Calculated properties

Formula; Space group; Method; Result
CaLaON; R3m, #160; HSE06; "theoretical smallest direct gap 2.90 eV; theoretical band-gap energy (incl. SOC) 2.86 eV"
Ca2PdF6; P4_2/mnm, #136; r2SCAN; "mean-field estimate of the ordering temperature 5.0 K; Curie-Weiss temperature θCW -4.5 K; bandwidth of spin-wave excitations 1.3 meV; fastest spin-wave speed 1.1 km s⁻¹"
Hf4GaSnC2; P-6m2, #187; r2SCAN; enthalpy of formation -0.8 eV atom⁻¹
Mg8Pd2Al; C2/m, #12; r2SCAN; "Pd 4d orbital occupancy per atom 9.7; band center ε_4d − EF of occupied Pd states -3.54 eV; Al 3p orbital occupancy per atom 3.7; band center ε_3p − EF of occupied Al states -2.25 eV"